Computed values

[GGA-PBEsol] LaPtAs (P63/mmc), Zn substituting for As, 1 in 12: ΔE_sub = 1.77 eV